Compound, Space group, System, Method, Result
triiron silicide, Fm-3m, "cadmium atom occupying an iron lattice site (next to 8 Fe), 1 out of 24", r²SCAN+rVV10, average DOS within approximately ±0.4 eV of the Fermi level 0.729 states/eV per atom; spin polarization ratio near the Fermi energy -43.43 %; highest spin moment of any atom 2.725 μB
Hf2Co6B (hafnium cobalt boride), P4/mmm, -, DFT-PBEsol, average DOS within approximately ±0.4 eV of the Fermi level 0.906 states/eV per atom; spin polarization ratio near the Fermi energy -37.44 %; highest spin moment of any atom 0.651 μB
gold difluoride, Cmce, -, DFT (LDA), average DOS within approximately ±0.4 eV of the Fermi level 0.468 states/eV per atom
Sc2NiPtCu2Sn2, P-4m2, -, DFT-r2SCAN, average DOS within approximately ±0.4 eV of the Fermi level 0.348 states/eV per atom
YPb3 intermetallic, Pm-3m, "calcium atom occupying an yttrium lattice site, Ca doping level: 25%", DFT (LDA), average DOS within approximately ±0.4 eV of the Fermi level 0.486 states/eV per atom
ZrPdZn11, P-1, -, DFT-r2SCAN, average DOS within approximately ±0.4 eV of the Fermi level 0.288 states/eV per atom
Ti4CoRu5Ir2Al4, Imm2, middle pair, DFT-r2SCAN, average DOS within approximately ±0.4 eV of the Fermi level 0.238 states/eV per atom; pair binding energy (negative = bound) 0.168 eV
Y6GeP2Se3, P-1, "neutral phosphorus on the selenium site (site 2 of 2), 36-atom supercell", r²SCAN+rVV10, average DOS within approximately ±0.4 eV of the Fermi level 0.249 states/eV per atom
ordered CaMg0.5Zn0.5Bi2, I-4m2, "neutral interstitial oxygen, 32-atom supercell", DFT-r2SCAN, average DOS within approximately ±0.4 eV of the Fermi level 0.170 states/eV per atom
Sc8As3Te4S, R-3m, -, DFT-HSE06, average DOS within approximately ±0.4 eV of the Fermi level 0.370 states/eV per atom
famatinite (Cu3SbS4), -, "lead atom occupying a copper lattice site (site 2 of 2), 1 out of 12", DFT-PBEsol, average DOS within approximately ±0.4 eV of the Fermi level 0.403 states/eV per atom
Hf2FeNi6, C2/m, -, DFT-r2SCAN, average DOS within approximately ±0.4 eV of the Fermi level 0.748 states/eV per atom; spin polarization ratio near the Fermi energy -30.23 %; highest spin moment of any atom 2.740 μB